First-principles data

Compound & Symmetry & System & Functional & Remark & Result \\
\hline
bcc Fe & Im-3m & (111) facet, 4.8 Å film & DFT-PBEsol & - & film thickness (nucleus to nucleus) 3.773 Å \\
rocksalt RbH & Fm-3m & (110) facet, 6.3 Å film & DFT-PBEsol & - & film thickness (nucleus to nucleus) 4.036 Å; shortest interatomic distance 2.871 Å \\
trigonal Te & - & (0001) facet, 11.9 Å film & DFT-PBEsol & - & film thickness (nucleus to nucleus) 9.493 Å \\
alpha-HGaO2 & Pnma & (010) facet, 6.0 Å film & DFT-PBEsol & - & film thickness (nucleus to nucleus) 5.024 Å; shortest interatomic distance 1.028 Å \\
Li4NH & I41/a & (001) surface, 9.8 Å film & DFT-r2SCAN & - & film thickness (nucleus to nucleus) 9.081 Å; shortest interatomic distance 1.854 Å \\
HPbOBr & Pnma & (100) facet, 3.6 Å film & DFT-r2SCAN & - & film thickness (nucleus to nucleus) 4.560 Å; shortest interatomic distance 0.969 Å \\
Sn2Ge3SeTe4 & Cm & (010) facet, 8.5 Å film & DFT-PBEsol & doubtful: the k-mesh, or the interpolation on it, may be too coarse & film thickness (nucleus to nucleus) 6.732 Å; shortest interatomic distance 2.510 Å \\
Au3AgIn & P3m1 & (11-20) facet, 6.9 Å film & DFT-PBE & doubtful & film thickness (nucleus to nucleus) 5.065 Å \\
BaCuInH6 & F-43m & (110) surface, 10.8 Å film & DFT-PBEsol & - & film thickness (nucleus to nucleus) 10.30 Å; shortest interatomic distance 1.557 Å \\
CaHF & F-43m & (110) facet, 5.7 Å film & DFT-PBEsol & - & film thickness (nucleus to nucleus) 4.001 Å; shortest interatomic distance 2.227 Å \\
rocksalt NaCl & Fm-3m & (001) facet, 5.6 Å film & DFT-r2SCAN & - & film thickness (nucleus to nucleus) 2.914 Å \\
CsKMnH6 & F-43m & (110) facet, 9.0 Å film & DFT-PBEsol & - & film thickness (nucleus to nucleus) 7.928 Å; shortest interatomic distance 1.635 Å \\
Zr2VCoH6 & Amm2 & (010) facet, 7.2 Å film & DFT-PBE & - & film thickness (nucleus to nucleus) 5.780 Å; shortest interatomic distance 1.591 Å \\
HfTiH4 & R-3m & (11-20) facet, 4.9 Å film & DFT-PBE & - & film thickness (nucleus to nucleus) 3.491 Å; shortest interatomic distance 1.811 Å \\
rutile-type MgH2 & - & (001) facet, 15.0 Å film & DFT-PBE & - & film thickness (nucleus to nucleus) 13.79 Å; shortest interatomic distance 1.834 Å \\
GdH3O3 & P63/m & (0001) surface, 3.6 Å film & DFT-PBE & - & film thickness (nucleus to nucleus) 4.134 Å; shortest interatomic distance 0.968 Å \\